Computed values

## Ni4AuAl3 (P4/mmm), Pb substituting for Al (site 1 of 3), 1 in 12
r2SCAN+SOC results
density of states within about 0.4 eV of the Fermi level: 0.479 states/eV per atom

## La6SnO12 (R-3)
LDA results
density of states within about 0.4 eV of the Fermi level: 1.017 states/eV per atom

## PrZn3P3 (P6_3/mmc), Au replacing Zn (3-fold site), 1 out of 18
PBEsol results
density of states within about 0.4 eV of the Fermi level: 0.873 states/eV per atom
spin polarisation near the Fermi level: 91.36 %
net spin moment of the cell: 11.73 μB
largest spin moment on one atom: 1.924 μB

## MnPt2Ag (P2/m), Au replacing Pt, 1 out of 16
OFR2 results
density of states within about 0.4 eV of the Fermi level: 0.559 states/eV per atom
net spin moment of the cell: 0.000 μB
largest spin moment on one atom: 3.807 μB